Relaxed structures from a DFT study of ZnSe (F-43m); in tension along [111]

They can include metastable forms, forms that only their symmetry keeps from distorting, and reference structures, such as a clean host or a free molecule. Many lattices were held, and may come from another functional.

The crystal (ZnSe), relaxed in r2SCAN with its tensile strain held at 1% and its other strains free:
{"group": "R3m", "cell": {"a": 3.998, "c": 9.915}, "sites": [["Se", "3a", 0, 0, 0.7507], ["Zn", "3a", 0, 0, 0.9993]]}

The crystal (ZnSe), relaxed in r2SCAN with its tensile strain held at 2.5% and its other strains free:
{"group": "R3m", "cell": {"a": 3.985, "c": 10.062}, "sites": [["Se", "3a", 0, 0, 0.7516], ["Zn", "3a", 0, 0, 0.9984]]}

The crystal (ZnSe), relaxed in r2SCAN with its tensile strain held at 5% and its other strains free:
{"group": "R3m", "cell": {"a": 3.966, "c": 10.308}, "sites": [["Se", "3a", 0, 0, 0.2473], ["Zn", "3a", 0, 0, 0.0027]]}

The crystal (ZnSe), relaxed in r2SCAN with its tensile strain held at 7.5% and its other strains free:
{"group": "R3m", "cell": {"a": 3.948, "c": 10.553}, "sites": [["Se", "3a", 0, 0, 0.2466], ["Zn", "3a", 0, 0, 0.0034]]}

The crystal (ZnSe), relaxed in r2SCAN with its tensile strain held at 10% and its other strains free:
{"group": "R3m", "cell": {"a": 3.936, "c": 10.798}, "sites": [["Se", "3a", 0, 0, 0.2465], ["Zn", "3a", 0, 0, 0.0035]]}

The crystal (ZnSe), relaxed in r2SCAN with its tensile strain held at 12.5% and its other strains free:
{"group": "R3m", "cell": {"a": 3.929, "c": 11.044}, "sites": [["Se", "3a", 0, 0, 0.7525], ["Zn", "3a", 0, 0, 0.9975]]}

The crystal (ZnSe), relaxed in r2SCAN with its tensile strain held at 15% and its other strains free:
{"group": "R3m", "cell": {"a": 3.932, "c": 11.289}, "sites": [["Se", "3a", 0, 0, 0.7498], ["Zn", "3a", 0, 0, 0.0002]]}

The crystal (ZnSe), relaxed in r2SCAN with its tensile strain held at 17.5% and its other strains free:
{"group": "R3m", "cell": {"a": 3.946, "c": 11.535}, "sites": [["Se", "3a", 0, 0, 0.7457], ["Zn", "3a", 0, 0, 0.0043]]}

The crystal (ZnSe), relaxed in r2SCAN with its tensile strain held at 13.6% and its other strains free:
{"group": "R3m", "cell": {"a": 3.929, "c": 11.152}, "sites": [["Se", "3a", 0, 0, 0.2485], ["Zn", "3a", 0, 0, 0.0015]]}

The crystal (ZnSe), relaxed in PBEsol with its tensile strain held at 1% and its other strains free:
{"group": "R3m", "cell": {"a": 3.976, "c": 9.862}, "sites": [["Se", "3a", 0, 0, 0.2493], ["Zn", "3a", 0, 0, 0.0007]]}

The crystal (ZnSe), relaxed in PBEsol with its tensile strain held at 2.5% and its other strains free:
{"group": "R3m", "cell": {"a": 3.963, "c": 10.008}, "sites": [["Se", "3a", 0, 0, 0.2483], ["Zn", "3a", 0, 0, 0.0017]]}

The crystal (ZnSe), relaxed in PBEsol with its tensile strain held at 5% and its other strains free:
{"group": "R3m", "cell": {"a": 3.942, "c": 10.252}, "sites": [["Se", "3a", 0, 0, 0.2471], ["Zn", "3a", 0, 0, 0.0029]]}

The crystal (ZnSe), relaxed in PBEsol with its tensile strain held at 7.5% and its other strains free:
{"group": "R3m", "cell": {"a": 3.925, "c": 10.496}, "sites": [["Se", "3a", 0, 0, 0.2463], ["Zn", "3a", 0, 0, 0.0037]]}

The crystal (ZnSe), relaxed in PBEsol with its tensile strain held at 10% and its other strains free:
{"group": "R3m", "cell": {"a": 3.909, "c": 10.74}, "sites": [["Se", "3a", 0, 0, 0.7541], ["Zn", "3a", 0, 0, 0.9959]]}

The crystal (ZnSe), relaxed in PBEsol with its tensile strain held at 12.5% and its other strains free:
{"group": "R3m", "cell": {"a": 3.903, "c": 10.984}, "sites": [["Se", "3a", 0, 0, 0.2467], ["Zn", "3a", 0, 0, 0.0033]]}

The crystal (ZnSe), relaxed in PBEsol with its tensile strain held at 17.5% and its other strains free:
{"group": "R3m", "cell": {"a": 3.911, "c": 11.473}, "sites": [["Se", "3a", 0, 0, 0.7484], ["Zn", "3a", 0, 0, 0.0016]]}

The crystal (ZnSe), relaxed in PBEsol with its tensile strain held at 16.25% and its other strains free:
{"group": "R3m", "cell": {"a": 3.905, "c": 11.351}, "sites": [["Se", "3a", 0, 0, 0.7502], ["Zn", "3a", 0, 0, 0.9998]]}

The crystal (ZnSe), relaxed in PBEsol with its tensile strain held at 15% and its other strains free:
{"group": "R3m", "cell": {"a": 3.902, "c": 11.228}, "sites": [["Se", "3a", 0, 0, 0.7515], ["Zn", "3a", 0, 0, 0.9985]]}

The crystal (ZnSe), relaxed in PBEsol with its tensile strain held at 13.75% and its other strains free:
{"group": "R3m", "cell": {"a": 3.901, "c": 11.106}, "sites": [["Se", "3a", 0, 0, 0.2474], ["Zn", "3a", 0, 0, 0.0026]]}

The crystal (ZnSe), relaxed in RPBE with its tensile strain held at 1% and its other strains free:
{"group": "R3m", "cell": {"a": 4.099, "c": 10.166}, "sites": [["Se", "3a", 0, 0, 0.2495], ["Zn", "3a", 0, 0, 0.0005]]}

The crystal (ZnSe), relaxed in RPBE with its tensile strain held at 2.5% and its other strains free:
{"group": "R3m", "cell": {"a": 4.088, "c": 10.317}, "sites": [["Se", "3a", 0, 0, 0.7512], ["Zn", "3a", 0, 0, 0.9988]]}

The crystal (ZnSe), relaxed in RPBE with its tensile strain held at 5% and its other strains free:
{"group": "R3m", "cell": {"a": 4.071, "c": 10.568}, "sites": [["Se", "3a", 0, 0, 0.248], ["Zn", "3a", 0, 0, 0.002]]}

The crystal (ZnSe), relaxed in RPBE with its tensile strain held at 7.5% and its other strains free:
{"group": "R3m", "cell": {"a": 4.055, "c": 10.82}, "sites": [["Se", "3a", 0, 0, 0.7522], ["Zn", "3a", 0, 0, 0.9978]]}

The crystal (ZnSe), relaxed in RPBE with its tensile strain held at 10% and its other strains free:
{"group": "R3m", "cell": {"a": 4.046, "c": 11.072}, "sites": [["Se", "3a", 0, 0, 0.2487], ["Zn", "3a", 0, 0, 0.0013]]}

The crystal (ZnSe), relaxed in RPBE with its tensile strain held at 12.5% and its other strains free:
{"group": "R3m", "cell": {"a": 4.047, "c": 11.323}, "sites": [["Se", "3a", 0, 0, 0.2512], ["Zn", "3a", 0, 0, 0.9988]]}

The crystal (ZnSe), relaxed in RPBE with its tensile strain held at 15% and its other strains free:
{"group": "R3m", "cell": {"a": 4.056, "c": 11.575}, "sites": [["Se", "3a", 0, 0, 0.745], ["Zn", "3a", 0, 0, 0.005]]}

The crystal (ZnSe), relaxed in RPBE with its tensile strain held at 11.25% and its other strains free:
{"group": "R3m", "cell": {"a": 4.047, "c": 11.197}, "sites": [["Se", "3a", 0, 0, 0.7502], ["Zn", "3a", 0, 0, 0.9998]]}
